DFT results

PBEsol+SOC gives Fe₅Co₃ (I4/mmm, #139) a density of states within about 0.2 eV of the Fermi level of 0.459 states/eV per atom, a largest spin moment on one atom of 2.687 μB and a largest orbital moment on one atom, in size of 0.076 μB.
WC predicts that the MgGaAs(001) surface (C2, #5) (15.0 Å thick film) (remark: doubtful: the cell's symmetry or starting geometry may have kept it from a lower structure) has a density of states within about 0.2 eV of the Fermi level of 0.055 states/eV per atom.
DFT (PBEsol) gives the La₆CN₂(110) surface (P-1, #2) (9.3 Å thick film) (remark: doubtful: the cells may differ in a second way, such as a distortion that only some of them made, so their differences needn't come from the stated change) a density of states within about 0.2 eV of the Fermi level of 0.976 states/eV per atom.
DFT (PBEsol) predicts that the (110) surface of Sc6N5 (C2/m) (9.1 Å film) has a density of states within about 0.2 eV of the Fermi level of 0.563 states/eV per atom.
HSEsol predicts that a film, in (001) orientation, of Ba₃Ag₂Sn₂ (around 8 Å in thickness, indices relative to the ordered structure's axes) has a density of states within about 0.2 eV of the Fermi level of 0.621 states/eV per atom.
DFT (r2SCAN) predicts that the (100) surface of Nb6NiCu (I4/mmm) (6.9 Å film) has a density of states within about 0.2 eV of the Fermi level of 1.099 states/eV per atom.
DFT (LDA) predicts that the NiBi₄(100) surface (P4/nbm, #125) (13.0 Å thick film) (remark: doubtful) has a density of states within about 0.2 eV of the Fermi level of 0.558 states/eV per atom.
DFT (LDA) gives a two-dimensional crystal of Hf₄S₅SeTe₂ (Pm, #6) (number of layers: 2) a density of states within about 0.2 eV of the Fermi level of 0.148 states/eV per atom.
vdW-DF-C09 predicts that the (10-10) surface of ScZn2 (P63/mmc) (9.0 Å film) has a density of states within about 0.2 eV of the Fermi level of 0.894 states/eV per atom.
TASK predicts that SrIr₂Si₂ (I4/mmm, #139) has a density of states within about 0.2 eV of the Fermi level of 0.224 states/eV per atom.
mBEEF gives the (0001) surface of VRu3 (P63/mmc) (6.3 Å film) a density of states within about 0.2 eV of the Fermi level of 1.138 states/eV per atom.
DFT (PBEsol) gives the uranium diarsenide(100) surface (P4/nmm, #129) (9.8 Å thick film) a density of states within about 0.2 eV of the Fermi level of 1.925 states/eV per atom, a spin polarisation near the Fermi level of 78.55 % and a largest spin moment on one atom of 1.764 μB.
DFT (r2SCAN) gives Fe₂IrAl₃ (P4/mmm, #123) a density of states within about 0.2 eV of the Fermi level of 0.637 states/eV per atom, a spin polarisation near the Fermi level of -70.78 % and a largest spin moment on one atom of 0.743 μB.
DFT (PBEsol) gives TiAuZn2 (F-43m) a density of states within about 0.2 eV of the Fermi level of 0.490 states/eV per atom, a mean Fermi velocity of 4.079 10⁵ m/s, a shear modulus (Hill average) of 29.75 GPa, a Young's modulus (Hill average) of 83.26 GPa, an elastic constant C11 of 145.6 GPa and an elastic constant C12 of 134.1 GPa.
DFT (r2SCAN) gives the CaMgLaAg(110) surface (P4mm, #99) (5.3 Å thick film) a density of states within about 0.2 eV of the Fermi level of 0.855 states/eV per atom.
r2SCAN+rVV10 predicts that Ti2Mo3 (C2/m) has a density of states within about 0.2 eV of the Fermi level of 1.009 states/eV per atom.
DFT (r2SCAN) gives the Nb₅Cr₄Fe(101) surface (P4/mmm, #123) (6.0 Å thick film) a density of states within about 0.2 eV of the Fermi level of 0.885 states/eV per atom, a spin polarisation near the Fermi level of -7.81 % and a largest spin moment on one atom of 3.638 μB.
hybrid DFT (HSE06) predicts that the Ta₅Mo₄Ni(101) surface (P4/mmm, #123) (9.4 Å thick film) has a density of states within about 0.2 eV of the Fermi level of 0.689 states/eV per atom.
DFT (PBEsol) gives the (010) surface of La3Ag3In (P-1) (11.2 Å film) a density of states within about 0.2 eV of the Fermi level of 1.202 states/eV per atom.
hybrid DFT (HSE06) gives NbPd₂Al₃ (P4/mmm, #123) a density of states within about 0.2 eV of the Fermi level of 0.245 states/eV per atom.
vdW-DF3-opt2 predicts that the Ti₅In₂Bi(100) surface (I4/mmm, #139) (6.3 Å thick film) has a density of states within about 0.2 eV of the Fermi level of 1.354 states/eV per atom.
DFT (r2SCAN) predicts that the ScFe₆Ge₆(10-11) surface (P6/mmm, #191) (11.3 Å thick film) (remark: not the ground state) has a density of states within about 0.2 eV of the Fermi level of 0.503 states/eV per atom, a spin polarisation near the Fermi level of -19.56 % and a largest spin moment on one atom of 2.853 μB.
MVS gives the Nb₂Sn(001) surface (I4/mmm, #139) (9.1 Å thick film) a density of states within about 0.2 eV of the Fermi level of 0.830 states/eV per atom.
r2SCAN+rVV10 predicts that the (100) surface of HfRuPdGa (I-4m2) (6.3 Å film) has a density of states within about 0.2 eV of the Fermi level of 0.711 states/eV per atom.